First-principles data

- amorphous InGaZnO4 of low density (5.24 g/cm³), Ga atom (bonded to 4 O; 3.85 Å from the defect) at interstitial H (charge -1; as a hydroxyl; nearest metals Ga at 2.3 Å, Zn at 2.6 Å, Ga at 2.7 Å, Ga at 3.0 Å and In at 3.6 Å): r2SCAN meta-GGA (remark: not checked against measurements; a learned potential made the glass; metals trap two of the electrons, and in HSE06 such forms are almost never as stable as charge +1; without the cell's charged background, about 0.2 eV higher per unit of positive charge; with the core hole its sign may differ) initial-state chemical shift of the Ga 1s binding energy from its mean in the defect-free film 0.04 eV, Ga 1s BE shift (initial state only, same atom, defective minus pristine) 0.03 eV